First-principles data

SrMgAg2 (space group P6_3/mmc); MS2; mass density 5.30 g/cm3; DOS at EF 0.47 per eV per atom
LiI (100) [Fm-3m]/CdSe (10-10) [P6_3mc] heterointerface; r²SCAN+rVV10 with HSE06 band edges; valence band discontinuity ΔEv (positive if higher in LiI) -0.521 eV; conduction band discontinuity ΔEc (positive if higher in LiI) 2.99 eV
WSi2N4/SnS2 heterobilayer; r²SCAN+rVV10 with HSE06 band edges (remark: this method failed a lab check: barrier for holes); valence band discontinuity ΔEv (positive if higher in SnS2) -1.69 eV
AlSb/GaSb heterojunction, strained to GaP0.1875Sb0.8125 (001); HSE06 + SOC; conduction band discontinuity ΔEc (positive if higher in GaSb) -0.102 eV; valence band discontinuity ΔEv (positive if higher in AlSb) -0.456 eV; calculated bandgap of AlSb 1.25 eV; calculated bandgap of GaSb 0.690 eV [experiment: the interface of GaSb with AlSb: conduction band offset 0.51 eV (in size, (100) face, AlSb on GaSb(100), photoemission), valence band offset 0.4 eV (in size)]
Fm-3m Ag(100) on I4/mmm Bi2O2Se(101), fit 2; r²SCAN+rVV10 with HSE06 band edges (remark: this method failed a lab check: a barrier's change between two metals on one substrate); barrier height ΦBn -0.490 eV; barrier height ΦBp 1.44 eV
GaAs (111)A [F-43m]/PrBr3 (10-10) [P6_3/m], fit 2; r²SCAN+rVV10; closest atomic contact across the interface 2.90 Å
Au(001) on SrF2(111) (fluorite structure); r²SCAN+rVV10; equilibrium interfacial distance d0 2.68 Å
Y4CoSe3 (space group P2/c); r2SCAN meta-GGA; modulus of rigidity (G) 43 GPa; elastic modulus 106 GPa